Task: estimate the RPBE//rev-vdW-DF2 result for the splitting of CH2CH(CH2)NC(CH2)NC(CH2)CH2* into CH2C(CH2)NC(CH2)N* and CH2CHCH2* on the (010) face of NiSi terminated by nickel and silicon (b the shortest axis, c the longest) (remark: may include a sideways shift of the top layer, which this method favours).
Answer: activation barrier relative to the adsorbed reactant 0.76 eV

Q: What does r²SCAN+rVV10//rev-vdW-DF2 give for *CH3C(CH)(CH2)NH2 → *CH3C(C)(CH2)NH2 + *H over Pt(111) (remark: the same calculation in rev-vdW-DF2 missed its lab check)?
A: The activation barrier relative to the adsorbed reactant is 0.66 eV.

Q: What does optB88-vdW//rev-vdW-DF2 give for RuF5* → RuF4* + F* on Al-terminated RuAl(100) with 11.2 F nm⁻² preadsorbed (cell cross-section 1.07 nm^2) (remark: the same calculation in rev-vdW-DF2 missed its lab check on clean surfaces' barriers; the surface itself rearranges; the layer rearranges into a higher form than its reference, and a lower one may exist)?
A: The activation barrier relative to the adsorbed reactant is 0.66 eV, the activation barrier for the back reaction starting from separately adsorbed products is 2.02 eV and the change in apparent activation energy relative to the clean surface, both measured from the gas phase is 3.72 eV.

Task: estimate the optB88-vdW//rev-vdW-DF2 result for dissociation of adsorbed CHCHCHCHCCHCH into adsorbed CHCHCHCHC and C2H2 on Al/Cu-terminated η2-CuAl(001) (axis setting b < c < a) (remark: the same calculation in rev-vdW-DF2 missed its lab check; the surface itself rearranges; only an estimate, as no saddle converged).
Answer: activation barrier relative to the adsorbed reactant 1.92 eV

Task: estimate the rev-vdW-DF2 result for H elimination from the amidinate complex Rh(Me-amd)(CO)2* to Rh(CH3NC(CH3)NCH2)(CO)2* + H* on the C2H5-covered (5.1 per nm²) (111) face of rhodium (1.57 nm² cell, Me-amd: N,N'-dimethylacetamidinate) (remark: this method missed its lab check on clean surfaces' barriers; a ligand is bound by another atom than usual).
Answer: activation barrier relative to the adsorbed reactant 1.07 eV

Task: estimate the r²SCAN+rVV10//rev-vdW-DF2 result for the reaction MoO(OH)Cl2* → MoO2Cl2* + H* on Mo/Si-terminated tetragonal MoSi2(110) (remark: the same calculation in rev-vdW-DF2 missed its lab check).
Answer: activation barrier relative to the adsorbed reactant 1.01 eV

Q: What does rev-vdW-DF2 give for the elementary step Al(CH3CH(CH2)CH3)Cl2* → Cl* + Al(CH3CH(CH2)CH3)Cl* on the Al termination of NiAl(100) (remark: this method missed its lab check)?
A: The activation barrier relative to the adsorbed reactant is 0.23 eV and the E_TS − E(gas-phase reactant) is -2.48 eV.

Task: estimate the rev-vdW-DF2 result for the surface step SiH3N(CH3)2* → N(CH3)2* + SiH3* on Si-terminated C54-TiSi2(111) with a preadsorbed Ti coverage of 17.6 nm⁻² (cell cross-section 1.36 nm^2) (remark: this method missed its lab check on clean surfaces' barriers; the program warned about an electronic state; an adsorbed state may be short-lived; it may split as it lands).
Answer: activation barrier relative to the adsorbed reactant 0.18 eV